Computed values

According to r²SCAN, InAlSe2S (space group R3m, No. 160) has a total magnetic moment per atom of 0.0 Bohr magnetons per atom.
At the r2SCAN+rVV10 level, Au2(SO4)3 (space group P-1) shows a density of 3.71 g/cm^3 and an E_coh of 3.92 eV atom⁻¹.
According to r²SCAN, AuSb4 (space group R-3m) has a calculated E_gap of 0.0 eV.
At the vdW-DF3-opt2 level, K2PtH6 (space group Fm-3m) shows a total magnetic moment per atom of 0.0 Bohr magnetons per atom.
At the r²SCAN level, CaSn2Cl6 (space group P-31m, No. 162) shows an enthalpy of formation of -1.6 eV atom⁻¹.
At the r²SCAN level, BeO (space group P42/mnm) shows a density of 2.92 g/cm^3, an energy relative to competing phases of 15 meV per atom and an E_coh of 6.28 eV atom⁻¹. Experiment gives it a density of 2.69 g/cm³ (beta, tetragonal). Experiment gives BeO (P63mc) a cohesive energy of 281 kcal/mol (atomization energy per formula unit).
At the r²SCAN level, KLa2PaO6 (space group P6_3/mmc, No. 194) (temperature: 300) shows a maximum directional lattice thermal conductivity at 300 K from the Boltzmann transport equation with r2SCAN of 5.33 W/mK, a smallest principal value of the lattice thermal conductivity tensor at 300 K calculated with the r²SCAN functional of 1.59 W/mK, a ratio of the largest to the smallest principal lattice thermal conductivity at 300 K calculated with r2SCAN of 3.4, an isotropic average of the lattice thermal conductivity tensor at 300 K without isotopic disorder (phonon Boltzmann equation, r2SCAN meta-GGA) of 4.10 W/mK, a mean relative phonon linewidth at 300 K (r2SCAN) of 2.7 % and a proportion of κL due to wave-like phonon tunnelling at 300 K (Boltzmann equation, r2SCAN) of 10 %.
According to r²SCAN, RbAsSe2 (space group P-1, No. 2) has an ion-clamped dielectric constant (r²SCAN) of 5.67.
At the r2SCAN+rVV10 level, WOF2 (space group C2/m, No. 12) shows a total magnetic moment per atom of 0.0 Bohr magnetons per atom.
At the r²SCAN level, SrCu3Si (space group P4/nmm, No. 129) shows a photon-energy span of the hyperbolic band of 0.00 eV, a chroma √(a*² + b*²) of 6, a CIE L* of 82, an a* (redness/greenness) of -3, a CIE b* of 6 and a minimum plasma energy over polarizations of 4.73 eV.
According to r²SCAN, Fe3Ni2B4 (space group Immm, No. 71) has an incompressibility of 210 GPa.
According to r²SCAN, sodium germanate (Na2GeO3) (space group Cmc2_1, No. 36) has an optical dielectric constant of 2.57, a frequency of the lowest-lying optic mode at the zone centre of 136 1/cm, a highest optical phonon frequency for q → 0 including the nonanalytic term of 867 1/cm and an average polar-mode frequency ⟨ω⟩ of 264 1/cm.